Task: estimate the r2SCAN result for L12 Pt$_{3}$Ag (-0.5% uniaxial strain along [110]).
Answer: average v$_{F}$ 4.351 10⁵ m/s, energy difference ΔE with respect to the unstrained lattice 0.225 meV atom⁻¹ and uniaxial tensile stress (negative in compression) -0.927 GPa

Task: estimate the LDA result for TiMoRu$_{2}$ (P4/mmm).
Answer: average v$_{F}$ 4.186 10⁵ m/s

Q: What does PBEsol give for SiPd$_{2}$ (I4/mmm) (+1.12% shear strain between [100] and [001]) (remark: doubtful)?
A: The average v$_{F}$ is 7.899 10⁵ m/s.

Task: estimate the PBEsol result for CaNiO$_{2}$ (P4/mmm) (remark: doubtful).
Answer: average v$_{F}$ 2.480 10⁵ m/s and largest local magnetic moment (spin contribution) 0.355 Bohr magnetons